* amorphous In-Ga-Zn oxide (In:Ga:Zn = 1:2:1), O atom (bonded to 2 Ga and 1 Zn; 3.88 Å from the defect) at an O vacancy holding one H (charge -1; as H on metal; the missing O was bonded to 2 In, 1 Ga and 1 Zn; nearest metals Zn at 1.9 Å, In at 2.3 Å, In at 2.3 Å, Ga at 2.5 Å and In at 3.4 Å): HSE06 on r2SCAN geometries (remark: such values missed their lab check; a learned potential made the glass; it may ionize in a larger cell; metals trap two of the electrons, and in HSE06 such forms are almost never as stable as charge +1) ¹⁷O NMR quadrupolar coupling parameter C_Q 5.10 MHz
* reaction Al(EtCp)Cl2* → Al(EtCp)Cl* + Cl* on Al/Ir-terminated IrAl(110): rev-vdW-DF2 (remark: this method missed its lab check; an adsorbate's ring lies on the surface, and has nearly left its metal) transition-state energy relative to the adsorbed reactant 0.43 eV
* an O vacancy near the interface of Hf0.5Zr0.5O2/SiO2 on Si(001), 1.7 Å into the amorphous Hf0.5Zr0.5O2 from interface 2, the first interface of SiO2 with Hf0.5Zr0.5O2, at a site bonded to 3 Hf: TASK (remark: one site in one model; not converged with the cell's size; a lower structure may be missing; the same calculation in HSE06 missed its lab check) E(+2/0) − EV, with EV of Si 0.39 eV
* CH3NH2* → CH3* + NH2* on aluminum-terminated D0₂₃-phase ZrAl3(110): harmonic transition-state theory on r2SCAN+rVV10//rev-vdW-DF2 (remark: the same calculation in rev-vdW-DF2 missed its lab check on barriers) log₁₀ of the forward rate constant kf (s⁻¹) at 200 °C -2.8, log₁₀ of the forward rate constant kf (s⁻¹) at 300 °C 0.2, log₁₀ of the forward rate constant kf (s⁻¹) at 400 °C 2.3, log₁₀(k_−1/s⁻¹), reverse step, per site with θ = 1 for each reacting adsorbate, T = 300 °C -11.9, log10 of the probability of reaction per surface impingement from the gas at 300 °C -6.0
* cleavage of the Zr–O bond by H3PO4 in water for the Zr(OH)3-OZr(OH)3 cluster model of ZrO2, 3 additional explicit waters, etchant concentration 1 mol/L, via initial coordination of the entering group to the metal: B3LYP-D4/C-PCM (remark: this method missed its lab check; the metal has fewer neighbors than in many solids, so may react far more easily than its film; the metal may hold too few waters; ωB97M-V's barriers on metals are below measured ones; forms with a further bridge, which can be much lower, were left out) free-energy increase ΔG at 25 °C between the two states identified by ωB97M-V as setting the barrier 39.9 kJ mol⁻¹
* one oxygen atom introduced into the amorphous Mo36Si18N46 structure, not ZPE-corrected, mean across cells: RPBE on rescaled r2SCAN geometries (remark: not checked against measurements; the glass itself settled at a saddle, which makes this unsure; for H in metallic glasses such barriers are mostly above the measured ones; a learned potential made the glass) Ea,perm (per atom, vs. triplet O2 gas) 0.09 eV
* reaction CCHCHCHCC* → CCHCHCHC* + C* on RuAl(110): non-spin-polarized r2SCAN+rVV10//rev-vdW-DF2 in VASP (remark: the same calculation in rev-vdW-DF2 missed its lab check; these minima needn't be the lowest) forward activation energy from the local minimum immediately preceding the transition state 0.402 eV, reverse barrier height measured from the first local minimum past the saddle point 1.081 eV
* α-cristobalite SiO2(101) with a single-silanol density of 4.9 nm⁻², band of the O-H stretch of weakly hydrogen-bonded OH bonded to Si (the higher in wavenumber of 2 such; one mode per cell) at the reacting site after the step O-SiMe3* + ZnEt2 → O-ZnEt* + SiMe3Et (earlier: SiMe3(NMe2) binds at O-H and loses NMe2 as HNMe2), cell area 1.6 nm²: r2SCAN+rVV10 (remark: the product may have lower forms) average length of the stretching bonds 0.964 angstrom, Cartesian harmonic force constant k coupling the two atoms along their bond 48.0 eV/Å², H···C hydrogen-bond length 2.30 angstrom
* a-GaZnO (Ga:Zn = 1:1), O atom (bonded to 2 Ga and 2 Zn; 2.60 Å from the defect) at an O vacancy (charge +2; the missing O was bonded to 2 Ga and 2 Zn; nearest metals Ga at 2.2 Å, Zn at 2.4 Å, Zn at 2.5 Å, Ga at 2.6 Å and Ga at 3.2 Å): HSE06 on r2SCAN geometries (remark: such values missed their lab check; a learned potential made the glass) ¹⁷O NMR quadrupolar coupling parameter C_Q 2.87 MHz
* hydroxylated α-Al2O3(0001) with a bridging OH density of 15.3 nm⁻², band of the Ti-O stretch of O bonded to two Al and Ti (mixed with the Al-O stretch of O bonded to two Al and Ti; one mode per cell) at the reacting site after the step O-SiMe3* + TiCl4 → O-TiCl3* + SiMe3Cl (earlier: SiMe3(NMe2) binds at O-H and loses NMe2 as HNMe2), cell area 1.4 nm²: rev-vdW-DF2 (remark: the product may have lower forms) average length of the stretching bonds 1.830 angstrom
* RuSi [Pm-3m], dissolved Be, rich limits set by the pure elements or spontaneous vacancies, ignoring other compounds: r2SCAN meta-GGA (remark: not checked against measurements) equilibrium activation energy for diffusion by the interstitial mechanism, relative to its most stable site (Ru-rich limit) 5.69 eV, equilibrium activation energy for diffusion by the interstitial mechanism, relative to its most stable site (Si-rich limit) 5.42 eV
* monoclinic hafnia [P21/c], lutetium–yttrium complex (Lu_Hf–Y_Hf), charge -1, spin 1/2, about C1 symmetry, nucleus: Hf with 7 O at 2.04 to 2.26 Å, 3.91 Å from the atom with the most spin: r2SCAN on HSE06 geometries (remark: this charge is never the stable one; the isotropic part lacks core polarization) Hf-177 isotropic HFCC -3.76 MHz, ¹⁷⁷Hf anisotropic hyperfine parameter b (A∥ = a + 2b) -0.07 MHz
* clean Ni(111), ordered monolayer of the carboxylic acid C7HF5O2 (R-COOH → RCOO* + ½ H2, R = pentafluorophenyl), coverage 3.85 molecules nm⁻², 2 per surface cell: r2SCAN+rVV10 on rev-vdW-DF2 geometries (remark: not checked against measurements; uncertain by about 0.2 μB) adsorbate-induced shift in the spin moment of the FM slab 0.1 μB per molecule
* SiH2I adsorbed on Si-terminated HfSi(210) (axes b < c < a): r2SCAN+rVV10//rev-vdW-DF2 (remark: the same calculation in rev-vdW-DF2 missed its lab check; some starts fell apart, so it may be short-lived) formation energy referenced to gas-phase SiH4, HI and H2 -2.36 eV
* HZO (HfZrO4) [Pc], yttrium–vacancy complex (Y_Zr–V_O), ordered alloy, ground-state structure in each charge state: DD-r2SCAN (remark: not checked against measurements) relaxation volume ΔV_rel of the +1 charge state, Fermi energy at the valence band edge 4.7 Å3, relaxation volume at charge +1, Fermi level at the bottom of the conduction band 6.8 Å3, formation energy shift per percent of tensile biaxial (001) strain, q = +1, at EF = EV -45 meV/%, ∂E_form/∂ε for [100] uniaxial loading with free lateral relaxation, tensile strain positive, charge +1, Fermi energy at the VBM -28 meV/%
* 4H-silicon carbide [P63mc], palladium replacing silicon, 4H polytype, charge -2, spin 1, on the hexagonal site of Si, about C3v symmetry, nucleus: Si with 4 C at 1.83 to 1.90 Å, 3.07 Å from the atom with the most spin, mean of 6 alike: HSE06 hybrid DFT (remark: the ground state is unsure; the isotropic part lacks core polarization) smallest-magnitude principal value of the ²⁹Si hyperfine tensor 1.48 MHz, ²⁹Si A-tensor principal component of second-largest magnitude 2.01 MHz, largest-magnitude principal value of the ²⁹Si hyperfine tensor 2.45 MHz
* a-InGaZnO (In:Ga:Zn = 2:3:1), O atom (bonded to 1 In and 2 Ga; 3.23 Å from the defect) at interstitial H (charge +1; as a hydroxyl; nearest metals Ga at 2.3 Å, Ga at 2.6 Å, In at 2.6 Å, In at 3.0 Å and Ga at 3.0 Å): LAK on r2SCAN geometries (remark: such values missed their lab check; a learned potential made the glass) ¹⁷O NMR quadrupolar coupling parameter C_Q 3.77 MHz
* a-InGaZnO (In:Ga:Zn = 3:1:1), H atom (neighbours In at 2.02 Å (which has 4 O), In at 2.04 Å (4 O), In at 2.33 Å (5 O); nearest O at 2.53 and 2.58 Å) at an O vacancy holding one H (charge +1; as H on metal; the missing O was bonded to 4 In; nearest metals In at 2.1 Å, In at 2.3 Å, In at 2.3 Å, In at 2.5 Å and In at 3.1 Å): r2SCAN meta-GGA (remark: such values missed their lab check, which had only other elements; a learned potential made the glass) C_Q(²H) -0.023 MHz, EFG asymmetry parameter η 0.82
* reaction SnCl2(g) + SiHCl3(g) → Sn(SiCl3)Cl(g) + HCl(g): transition-state theory with Eckart tunneling on PW6B95-D3(BJ)//ωB97X-D3(BJ) (remark: not checked against measurements) log₁₀[k∞(100 °C)/(cm³ molec⁻¹ s⁻¹)] -32.3, log₁₀[k∞(200 °C)/(cm³ molec⁻¹ s⁻¹)] -28.6, log₁₀[k∞(300 °C)/(cm³ molec⁻¹ s⁻¹)] -26.1, log₁₀[k∞(400 °C)/(cm³ molec⁻¹ s⁻¹)] -24.4
* gaseous Zn(OSiMe3), name: (trimethylsiloxo)zinc: G0W0@ωB97X-D3(BJ)//ωB97X-D3(BJ) (remark: not checked against measurements) ionisation energy of occupied level 13, counted from the highest, degenerate levels grouped 17.6 eV, ionisation energy of occupied level 14, counted from the highest, degenerate levels grouped 17.8 eV, ionisation energy of occupied level 15, counted from the highest, degenerate levels grouped 21.8 eV, ionisation energy of occupied level 16, counted from the highest, degenerate levels grouped 22.6 eV, ionisation energy of occupied level 17, counted from the highest, degenerate levels grouped 28.5 eV
* monoclinic zirconium dioxide, yttrium–vacancy complex (Y_Zr–V_O), q = 0, S = 1/2, 3-fold coordinated O site with a mean Zr–O distance of 2.09 Å, approximate C1 symmetry: DD-PBE0 on HSE06 geometries integrated spin density summed over all O sites 0.30 electrons, integrated spin density summed over all Y sites 0.14 electrons, integrated spin density summed over all Zr sites 0.55 electrons
* interstitial carbon near the 4H-SiC(1-100)/SiO2 interface, located 0.6 Å inside the amorphous SiO2 layer from interface 2, coordinated by 1 O + 1 Si at charge +2 and by 3 Si at charge -2: HSE06 hybrid DFT (remark: one site in one model; includes a wider rearrangement of the stack; its rebonding leaves an atom further out short of a bond; the defect moves or rebonds away from this site; this method missed its lab check) U_eff (q = -1) 0.68 eV
* near-interface N vacancy complexed with 2 F atoms for Si3N4 on the polar faces of GaN, interface 2 between GaN (N face, (000-1)) and amorphous Si3N4, 1.4 Å into the Si3N4: r2SCAN meta-GGA (remark: one site in one model; shallow levels aren't counted) stable charge state at the VBM of GaN 2 e, most stable defect charge when the Fermi energy is at the bottom of the GaN conduction band -1 e
* C11b-WSi2 (112)[1-10] STGB with interstitial O, 1 solute atom per 0.82 nm²: DFT (PBEsol) (remark: not checked against measurements) Rice-Wang ΔW_sep per solute, no solute migration to a better surface site after cleavage (< 0 embrittling) -1.84 eV